First-principles data

At the r²SCAN level, Ca12 Mg1 Zn6 [Im-3] shows an interband ε2 (0.5 eV) of 87, an interband ε2 (0.75 eV) of 45, an interband ε2 (1 eV) of 31, an interband ε2 (1.25 eV) of 22, an interband ε2 (1.5 eV) of 15 and an interband ε2 (2 eV) of 5.6. According to r²SCAN, Au3 Ga8 Sr3 [C2/m] has an interband ε2 (3 eV) of 12 and an interband ε2 (5 eV) of 5.4. At the r²SCAN level, LuPb2 [I4/mmm] shows an interband ε2 (0.5 eV) of 65, an interband ε2 (0.75 eV) of 28, an interband ε2 (1 eV) of 20, an interband ε2 (1.25 eV) of 26, an interband ε2 (1.5 eV) of 34 and an interband ε2 (2 eV) of 20. According to r²SCAN, Au3 In1 Mg4 Sr2 [P-4m2] has an interband ε2 (3 eV) of 3.9 and an interband ε2 (5 eV) of 4.4.